Crystal & Symmetry & Case & Method & Result \\
\hline
Ag2HgSiTe4 & I-42m, No. 121 & gap: HSE06, wavelength: 589, thickness: 500 & r2SCAN with independent particles and HSE06's gap & spread of the onset of absorption between polarisations 0.20 eV; absorption coefficient at 589 nm 17.92 per μm; limiting solar efficiency of a film 500 nm thick 24.4 %; electronic permittivity by independent particles 10.24 \\
Ag2Ga2Se3S & C2, No. 5 & antimony incorporated on the selenium sublattice (SbSe) & the study of a defect (r2SCAN, against HSE06's band edges) & defect's formation energy in mid-gap, under the growth that favours it 1.09 eV \\